Computed values

Compound & Space group & Case & Theory & Remark & Phonon-scattering resonance frequency f$_{res}$ [THz] \\
\hline
C & Fd-3m & Cl on C's site, charge +2, 1 unpaired electron & r²SCAN + T-matrix & not checked against measurements; leaves out scattering by the defect's spin or reorientation & 7.7 \\